Calculated properties

We ran r²SCAN+rVV10 on H2O adsorbed on a full inhibitor layer of aniline (bound by aniline → C6H6N* + ½ H2; 2.7 per nm²) on bare W(110) (1.48 nm² cell) and found that its dipole moment change per cell upon adsorption (positive end outward = positive) is -0.08 e Å, its work function change upon adsorption is 0.09 eV, its ZPE correction to the adsorption energy is 0.07 eV and its entropy change upon adsorption within the harmonic approximation, T = 250 °C, p = 1 bar is -129 J/(mol K).
When tricarbonyl(trimethylenemethane)ruthenium adsorbed on clean tantalum (110) surface (1.23 nm² surface unit cell) is calculated with r²SCAN+rVV10 (remark: the adsorbed molecule has a nearly broken bond), the dipole moment change per cell upon adsorption (positive end outward = positive) is 0.29 e Å, the work function change upon adsorption is -0.45 eV, the ZPE correction to the adsorption energy is -0.22 eV and the entropy change upon adsorption within the harmonic approximation, T = 250 °C, p = 1 bar is -237 J/(mol K).